compound & space group & case & functional & result \\
\hline
YCu$_4$Zn & P$\bar{6}$m2 & - & DFT (r2SCAN) & density 7.57 g/cm³; energy above competing phases 25 meV/atom; cohesive energy 3.75 eV/atom; states at Fermi level 0.56 per eV per atom \\
SbNOF6(10-1) surface & P1, #1 & - & r2SCAN+rVV10 & surface energy 0.2 J/m2 \\
Be$_3$CoSe$_4$ & I$\bar{4}$2m & - & DFT (r2SCAN) & magnetic moment 0.0 μB/atom \\
Li$_2$Mg$_7$H$_8$Te$_4$ & I$\bar{4}$ & - & DFT (r2SCAN) & volume 20 Å³/atom \\
AlRe$_3$O$_{12}$ & R3m & - & r2SCANh & calculated least direct gap 5.04 eV; density 4.74 g/cm³; energy above competing phases 17 meV/atom \\
MgCdZnP$_2$ & I4$_1$/acd & temperature: 300 & Boltzmann equation in PET-MAD, on a structure that the potential relaxed and DFT didn't & mean lattice thermal conductivity at 300 K by the Boltzmann equation in a learned potential 0.70 W/(m K); lattice thermal conductivity in its best direction at 300 K by the Boltzmann equation in a learned potential 0.75 W/(m K); lattice thermal conductivity in its worst direction at 300 K by the Boltzmann equation in a learned potential 0.61 W/(m K); ratio of the best direction's lattice thermal conductivity to the worst's at 300 K by the Boltzmann equation in a learned potential 1.23; mean lattice thermal conductivity with one isotope of each element at 300 K by the Boltzmann equation in a learned potential 0.70 W/(m K); mean width of the phonons, as a share of their frequency, at 300 K by the Boltzmann equation in a learned potential 3.80 % \\
ordered LiIn$_{1.5}$Al$_{0.5}$GeSb & C2 & - & Meep, on r2SCAN with the gap of HSE06 & wire-grid extinction ratio at 365 nm 52.4 dB; wire-grid transmittance at 365 nm 57 % \\
Fe$_2$VSe$_3$ & P2$_1$/m & - & Boltzmann equation in r2SCAN+rVV10 & share of the lattice thermal conductivity that is tunnelling between modes at 300 K by the Boltzmann equation in r2SCAN 2.15 %; mean width of the phonons, as a share of their frequency, at 300 K by the Boltzmann equation in r2SCAN 1.44 % \\
Y2Pd2O5 & P42/m & - & DFT (r2SCAN) & magnetic moment 0.0 μB/atom \\
K2NiZn6 & P321 & - & DFT (r2SCAN) & formation energy -0.1 eV/atom \\
NaSrI$_2$Br & Pnma & - & DFT (r2SCAN) & magnetic moment 0.0 μB/atom \\
ScPtAl & Cmcm & (130) surface plane & r2SCAN+rVV10 & work function 4.1 eV \\
Na$_2$SbAsSe$_4$ & C2 & - & r2SCAN+rVV10 & density 4.51 g/cm³; energy above competing phases 8 meV/atom; cohesive energy 3.05 eV/atom \\
Ni8Pd & I4/mmm & - & DFT (r2SCAN) & magnetic moment 0.7 μB/atom \\
MgCo$_2$ & Fd$\bar{3}$m & - & DFT (r2SCAN) & largest atomic moment 1.83 μB; magnetisation 0.94 T; size of the spin polarisation at Fermi level 59 %; lead of parallel spins over the best other order 123 meV per magnetic atom \\
Ba2Ni2Cu & P63mc & (0001) surface, no spin & DFT (r2SCAN) & surface energy 0.2 J/m2 \\
Sr$_2$YN$_2$ & R$\bar{3}$m & - & phonons alone in r2SCAN, at 300 K & mean free path of electrons at 300 K in r2SCAN, with any correction for spin-orbit coupling 86.3 nm; phonon-limited resistivity at 300 K in r2SCAN, with any correction for spin-orbit coupling 5.96 μΩ cm \\
PtRh$_3$O$_7$ & P$\bar{1}$ & - & r2SCAN with the gap of HSE06, with independent particles & film's extinction coefficient k at 365 nm 1.71; film's refractive index n at 365 nm 2.93 \\
ZrSiS & P4/nmm & - & DFT (r2SCAN) & resistivity at 300 K of a square wire 8 nm wide in r2SCAN 58.1 μΩ cm \\
Cu$_4$Zn$_3$Sn & Im$\bar{3}$m & (211) surface plane & DFT (r2SCAN) & surface energy 0.8 J/m2 \\
LaIrO$_3$ & Pnma & - & DFT (r2SCAN) & volume 13 Å³/atom \\
TlBi$_3$ & Pm$\bar{3}$m & - & r2SCAN+rVV10 & shear modulus 9 GPa; Young's modulus 25 GPa \\
CeHf$_7$O$_{16}$ & P1 & - & DFT (r2SCAN) & bulk modulus 212 GPa \\
TiTaO$_4$ & P2$_1$/c & - & DFT (r2SCAN) & magnetic moment 0.0 μB/atom \\